Simulation summary

According to DFT (LDA), Zr2TaCo3 [Cm] has a density of states N(E) averaged over approximately E_F ± 0.4 eV of 1.030 states/eV per atom, a near-E_F spin polarization of -10.75 % and a largest local magnetic moment (spin contribution) of 0.830 μB.
According to DFT (LDA), ordered TiS1.75Te0.25 [Pm, #6] ((001) biaxial strain, ε = +1%) (remark: doubtful) has a density of states N(E) averaged over approximately E_F ± 0.4 eV of 0.510 states/eV per atom.
According to DFT-r2SCAN, Nb3Ru6Co2Ni [Pmm2, #25] has a density of states N(E) averaged over approximately E_F ± 0.4 eV of 0.954 states/eV per atom.
At the WC level, T2-V5B2Si shows a density of states N(E) averaged over approximately E_F ± 0.4 eV of 0.483 states/eV per atom.
According to r2SCAN+D3(BJ), Sc2Bi2AsCl [P3m1, #156] has a density of states N(E) averaged over approximately E_F ± 0.4 eV of 0.704 states/eV per atom.
At the DFT-PBEsol level, ordered Hf0.75Zr0.25Mo2 [R3m, #160] ((0001) biaxial strain, ε = +1.6%) shows a density of states N(E) averaged over approximately E_F ± 0.4 eV of 0.604 states/eV per atom, a strain energy per atom of 8.249 meV atom⁻¹ and an avg. in-plane stress (+ = tension) of 4.607 GPa.
At the DFT-r2SCAN level, Sc7Cl10 [C2/m] (-1.5% biaxial strain in the (001) plane, other dimensions held) shows a density of states N(E) averaged over approximately E_F ± 0.4 eV of 0.442 states/eV per atom.
According to rev-vdW-DF2, filled skutterudite LaFe4P12 ((001) biaxial strain, ε = +0.75%) (remark: doubtful) has a density of states N(E) averaged over approximately E_F ± 0.4 eV of 0.295 states/eV per atom.
At the DFT-PBE level, In3SbBi2 [Pmm2] (+2% biaxial strain in the (001) plane) (remark: doubtful) shows a density of states N(E) averaged over approximately E_F ± 0.4 eV of 0.337 states/eV per atom.
According to DFT-r2SCAN, WFe2B3 [C2/m, #12] has a density of states N(E) averaged over approximately E_F ± 0.4 eV of 0.454 states/eV per atom, a near-E_F spin polarization of -23.90 % and a largest local magnetic moment (spin contribution) of 2.186 μB.
At the DFT-r2SCAN level, TiVO4 [I41md] shows a density of states N(E) averaged over approximately E_F ± 0.4 eV of 0.281 states/eV per atom, a near-E_F spin polarization of 99.61 % and a largest local magnetic moment (spin contribution) of 1.035 μB.
At the DFT-PBE level, Co2Ni3CuAl6 [Cm, #8] (-4.5% strain along [001], no Poisson relaxation) shows a density of states N(E) averaged over approximately E_F ± 0.4 eV of 0.487 states/eV per atom and a σ (uniaxial, tension positive) of -15.84 GPa.